* tungsten (110) surface with an ordered (2×1) oxygen adlayer in three-fold hollows at half-monolayer coverage, reaction Hf(NMe2)4 → C8H23HfN4* + H* (by C-H scission, on the surface's metal atoms; Hf(NMe2)4 = tetrakis(dimethylamido)hafnium) at a full inhibitor layer of butanethiol (bound by BuSH → C4H9S* + ½ H2; 5.3 per nm²), less one molecule per cell,, 1.70 nm² cell: r2SCAN+rVV10 (remark: the reference layer relaxed to a lower form) Bader charge of the reacting W atom at the transition state 0.56 e, Bader charge of the reacting C atom at the transition state 0.55 e, Bader charge of the reacting H atom at the transition state -0.29 e